DFT results

When a C atom (bonded to 3 H and N) of intact adsorbed MeNH2 on pristine RuAl(110) (surface coverage 1.00 nm⁻²) is calculated with PBEsol ΔSCF on r2SCAN+rVV10 geometries (remark: not checked against measurements), the core-level C 1s binding-energy shift (relative to C bonded to 3 H and N in gaseous MeNH2, after adding the adsorbate-free surface's work function) is -0.90 eV. When orthorhombic Au2PbP2 [Cmcm] (after r2SCAN structural relaxation, unit cell with a < c < b) is calculated with HSE06 + Boltzmann transport with a constant mean free path (remark: the same calculation in r2SCAN missed its lab check), the apparent carrier density from the size of the mean Hall coefficient at 295 K is 5.26 ×10²² cm⁻³ and the Hall mobility at 295 K per nm of mean free path is 0.742 cm²/(V s). When cyclo-C(CC)CCHCCHCH_ads at the Ru(10-11) surface is calculated with rev-vdW-DF2, the shortest bond from adsorbate C to surface Ru is 2.03 Å and the longest C-C bond length within the adsorbate is 1.49 Å. When the etch step *SnF + HCl(g) → *SnF-Cl + H (on 1 F) (HCl splitting its H-Cl bond) on (110)-oriented rutile SnO2 whose fluorinated surface holds 4.7 terminal and 4.7 bridging F ligands per square nanometre (simulation cell with a 1.29 nm² cross-section parallel to the surface) is calculated with r2SCAN+rVV10 (remark: sensitive to the slab's thickness), the zero-point correction to the activation barrier (from the adsorbed state) is 0.00 eV, the zero-point correction to the transition-state energy (relative to the separated reactants) is 0.04 eV and the zero-point correction to the adsorption energy before reaction is 0.04 eV. We ran rev-vdW-DF2 on adsorbed F atoms on the Si-terminated IrSi(011) facet (b < a < c setting) (1.57 nm² of surface per periodic cell) (remark: the surface itself rearranges) and found that its work function (5.7 per nm²) is 6.74 eV, its mean Bader charge per adsorbate (5.7 per nm²) is -0.84 e, its work function (6.4 per nm²) is 6.84 eV and its mean Bader charge per adsorbate (6.4 per nm²) is -0.84 e. When a substitutional Mg impurity (Mg_Cu) in cubic Cu [Fm-3m] is calculated with RPBE + defect scattering theory, the residual resistivity in the dilute limit is 0.595 μΩ cm per at.%. We ran ωB97M-V/SMD//B3LYP-D4 on the aqueous oxidation of the Si-H bond of SiHF2-H by HO2⁻ (3 further explicit waters, etchant at 1 mol/L, multistep oxidation) (remark: this method missed its lab check; probably too high, as this functional overestimates saddles with a long O-O bond) and found that its Gibbs energy barrier at 25 °C (largest rise from the reactants or any minimum reached first) is 82.2 kJ/mol, its log10 of the Eyring rate per bond in s⁻¹ (25 °C, 1 mol/L of etchant) is -1.6 and its log10 of the second-order Eyring rate constant per bond in L mol⁻¹ s⁻¹ (25 °C, dilute limit) is 8.1. When the gas-phase dissociative electron attachment e⁻ + GeMeCl → GeCl⁻ + CH3 is calculated with PBE0-D3(BJ)//ωB97X-D3(BJ) (remark: not checked against measurements), the thermochemical threshold energy at 0 K is 1.33 eV. When Ba replacing Si (Ba_Si) in 3C-SiC (defect density 1e20 cm-3, +2 charge state, 4 unpaired spins, electron-phonon scattering not included) is calculated with PBEsol (partly with r2SCAN force constants) + T-matrix and Boltzmann transport (remark: the same calculation in r2SCAN missed its lab check on dopants that give free carriers; the defect's scattering is probably a little low; leaves out scattering by the defect's spin or reorientation; may not be converged in the phonon mesh), the lattice thermal conductivity at 300 K (free paths limited by boundaries to 20 nm) is 28.0 W/(m K), the lattice thermal conductivity at 300 K (free paths limited by boundaries to 100 nm) is 59.2 W/(m K) and the lattice thermal conductivity at 300 K (free paths limited by boundaries to 1000 nm) is 91.8 W/(m K). When the 28 Zn atoms in amorphous indium gallium zinc oxide with an atomic ratio of In:Ga:Zn = 2:1:2 (melt-quench model no. 1, without defects) is calculated with r2SCAN with semicore states (remark: such values missed their lab check; a learned potential made the glass), the mean size of the quadrupole coupling C_Q of ⁶⁷Zn (over all) is 24.8 MHz, the mean size of the quadrupole coupling C_Q of ⁶⁷Zn (over the 21 bonded to 4 O) is 23.5 MHz and the mean size of the quadrupole coupling C_Q of ⁶⁷Zn (over the 6 bonded to 5 O) is 23.6 MHz. We ran rev-vdW-DF2 on layer of C adatoms on the (110) surface of NiAl with mixed Al-Ni termination (0.94 nm² of surface per periodic cell) and found that its work function (1.1 per nm²) is 4.87 eV, its mean Bader charge per adsorbate (1.1 per nm²) is -1.85 e, its work function (4.3 per nm²) is 4.91 eV and its mean Bader charge per adsorbate (4.3 per nm²) is -1.74 e. We ran DFT (r2SCAN) on an O atom (bonded to 2 In and 2 Zn; 3.93 Å from the defect) at interstitial H (charge +1; as a hydroxyl; nearest metals Zn at 2.4 Å, In at 2.5 Å, Zn at 2.8 Å, Zn at 2.9 Å and Ga at 3.2 Å) in low-density amorphous InGaZnO4 (4.75 g/cm³) (remark: not checked against measurements; a learned potential made the glass; includes a lasting rearrangement of the glass; without the cell's charged background, about 0.2 eV higher per unit of positive charge; with the core hole its sign may differ) and found that its initial-state O 1s binding-energy shift (relative to its element's mean in the defect-free film) is 0.01 eV and its initial-state O 1s binding-energy shift (relative to the same atom without the defect) is 0.22 eV. When a free-standing slab model of the anatase (I41/amd) TiO2 (101) surface containing 4 cation layers (2×1 supercell, 4 HF adsorbed on each surface per 39 Å² cell) is calculated with LDA on r2SCAN+rVV10 geometries (remark: not checked against measurements; these methods wrongly put other TiO2 phases below rutile), the energy relative to the bulk rutile (P42/mnm) phase and free HF at 0 K is -454.6 meV per cation and the energy of the crystal that it was cut from relative to the bulk rutile (P42/mnm) phase is -35.8 meV per cation. We ran r2SCAN+rVV10 on the reaction Si-O + H2O → Si-OH + H-O of one molecule with one Si-O bond in glassy SiO_x at x = 1.5 (Si44O66 structural model) (transition state for attack on a representative 1.6 Å Si–O bond, attacked Si coordinated by 4 O, leaving O by 2 Si at 156° to that bond) (remark: the glass is a bond-switching model; the attacked bond doesn't fully break; a higher saddle may lie on the way) and found that its Bader charge of the attacked Si is 3.26 e, its Bader charge of the leaving O is -1.55 e, its Bader charge of the molecule's O is -1.40 e and its Bader charge of the transferred H is 0.67 e. When W_5 cluster adsorbed on Al(111) (no chemical reaction with the support) is calculated with RPBE (remark: the same calculation in r2SCAN+rVV10 missed its lab check; rests on an intact structure that is metastable against reacting with the surface), the energy of the heaped or upright form less the flat-lying form is -0.03 eV. We ran transition-state theory on rev-vdW-DF2//r2SCAN+rVV10 on Mo(CO)6 adsorbed on a full inhibitor layer of iodoethane (bound by EtI → C2H4* + I* + ½ H2; 2.7 per nm²), less one molecule per cell, on pristine W(110) (1.48 nm² surface unit cell, gas-phase pressure of 10 Pa) (remark: not checked against measurements; the reference layer relaxed to a lower form; with estimated vibrations) and found that its log10 of the equilibrium fractional coverage by the intact molecule, ignoring reactions (250 °C) is -10.4. We ran ωB97X-D3(BJ) on gaseous PbOCl⁻ (singlet, anion of: chlorooxolead) and found that its Pb-O distance is 1.938 Å, its Pb-Cl distance is 2.663 Å and its Cl-Pb-O angle is 106 degrees. We ran ωB97M-V//ωB97X-D3(BJ) on the gas-phase dissociation NiH(acac)⁻ → NiH⁻ + acac (acac: acetylacetonato) (remark: not checked against measurements; a ground state's spin is unsure) and found that its dissociation energy at 0 K is 4.35 eV. When a surface Ag atom (bonded to 12 Ag; 2.3 Å below the surface's top heavy atom; one of 16 alike) of bare Ag(111) surface is calculated with r2SCAN on r2SCAN+rVV10 geometries, the Bader charge of Ag (ground state) is 0.03 e and the Bader charge of Ag (with the core hole, counting its charge) is 0.47 e. When antipolar orthorhombic (Pbca) HfO2 with Ta on 12.5% of the cation sites and compensating vacancies on 3.12% of the cation sites (stress-free, one quasi-random Hf27Ta4O64 cell) is calculated with r2SCAN+rVV10 (remark: not checked against measurements), the calculated band gap (counting any defect levels) is 3.93 eV. When CO* on Al/Rh-terminated RhAl(110) is calculated with r2SCAN+rVV10//rev-vdW-DF2 (remark: the same calculation in rev-vdW-DF2 missed its lab check on binding energies), the harmonic free energy of adsorption at 10 Pa (200 °C) is -0.91 eV, the harmonic free energy of adsorption at 10 Pa (300 °C) is -0.68 eV and the harmonic free energy of adsorption at 10 Pa (400 °C) is -0.46 eV. When Pca2₁ ZrO2 with Y on 3.12% and V on 3.12% of the cation sites (0 GPa, Zr30YVO64 quasirandom supercell, single configuration) is calculated with r2SCAN+rVV10, the density is 5.939 g/cm³ and the effective polar phonon frequency is 290 cm-1. We ran ωB97X-D3(BJ) on the gas-phase reaction Si(CH3)3(N(CH3)2) + SiF(OH)(OSiH3)2 → Si(CH3)3(OSiF(OSiH3)2) + HN(CH3)2 (second reactant: a molecular model of a silanol beside a fluoride; surface modeled: silica) and found that its activation entropy at 298 K and 1 bar (from separated reactants, singlet path) is -231.7 J/(mol K) and its zero-point contribution to the activation enthalpy (from separated reactants, singlet path) is 15.1 kJ/mol. We ran ωB97M-V//ωB97X-D3(BJ) on the gas-phase dissociation GeMe2(CF3)⁻ → GeMe2 + CF3⁻ (remark: not checked against measurements; a structure keeps a stray imaginary mode) and found that its dissociation energy at 0 K is 2.38 eV.